First-principles data

formula, symmetry, case, method, remark, surface formation energy [J/m²]
AlCuIrRu, P4mm, "(110) facet, 6.1 Å film", DFT (PBEsol), -, 2.38
Y3Te2Se, I4/mmm, "(110) facet, 8.9 Å film", hybrid DFT (HSE06), doubtful: it includes the strain energy of another functional's geometry, 0.42
PtZrSi2, Cmcm, "(001) facet, 9.8 Å film", MACE-MPA-0 (machine-learned potential), -, 1.49
MgCd2Se3, P-3m1, "(10-10) surface, 10.3 Å film", PET-OMAD-S (machine-learned potential), -, 0.71